1. Re4Li4O7SeF16 (Pm): r²SCAN+rVV10 total magnetic moment per atom 0.00 μB per atom
2. ZnAl2Rh2O7 (P-1): r2SCAN meta-GGA total magnetic moment per atom 0.00 μB per atom
3. stishovite (SiO2) (P42/mnm): r2SCAN meta-GGA total magnetic moment per atom 0.00 μB per atom
4. Cr3TiB4 (Cm): r2SCAN meta-GGA total magnetic moment per atom 0.00 μB per atom
5. ZnPtLa (Pnma): r2SCAN meta-GGA total magnetic moment per atom 0.00 μB per atom
6. B2 ScRh (Pm-3m): r2SCAN meta-GGA total magnetic moment per atom 0.00 μB per atom
7. Fe2La3H13 (R-3m): r2SCAN meta-GGA total magnetic moment per atom 0.00 μB per atom
8. CoLaSi3 (I4mm): r2SCAN meta-GGA total magnetic moment per atom 0.00 μB per atom
9. ZrCu2Cs2Te4 (C222): r2SCAN meta-GGA total magnetic moment per atom 0.00 μB per atom
10. scandium polonide (P63/mmc): r²SCAN+rVV10 total magnetic moment per atom 0.00 μB per atom
11. germanium monoxide (P21/c): r2SCAN meta-GGA total magnetic moment per atom 0.00 μB per atom
12. ZnTh2Sb2N2 (P-4m2): r2SCAN meta-GGA total magnetic moment per atom 0.00 μB per atom
13. BaAl3 (Pmmm): r2SCAN meta-GGA total magnetic moment per atom 0.05 μB per atom
14. Er2(C2O4)(HPO3)2·4H2O (P-1): r2SCAN meta-GGA (remark: 4f moments left out) total magnetic moment per atom 0.00 μB per atom
15. TaCeC2 (Pnma): DFT (PBEsol) total magnetic moment per atom 0.00 μB per atom
16. AgLuTe2 (R3m): r²SCAN+rVV10 total magnetic moment per atom 0.00 μB per atom
17. HfZnCu2Te4 (P-42m): r²SCAN+rVV10 total magnetic moment per atom 0.00 μB per atom
18. NiHoTe2 (P-3m1): r2SCAN meta-GGA (remark: 4f moments left out; the magnetic order is undecided) total magnetic moment per atom 0.13 μB per atom
19. SnRhTb (P-62m): r2SCAN meta-GGA (remark: 4f moments left out) total magnetic moment per atom 0.00 μB per atom
20. RbPb2F5 (I4/mcm): r2SCAN meta-GGA total magnetic moment per atom 0.00 μB per atom
21. ZnMgNa2H6 (P21/c): r2SCAN meta-GGA total magnetic moment per atom 0.00 μB per atom
22. SnY2CaC (P4/mmm): r2SCAN meta-GGA total magnetic moment per atom 0.00 μB per atom
23. NbCu4Al8 (I4/mmm): r2SCAN meta-GGA total magnetic moment per atom 0.00 μB per atom
24. ZnAl (P63/mmc): r2SCAN meta-GGA total magnetic moment per atom 0.00 μB per atom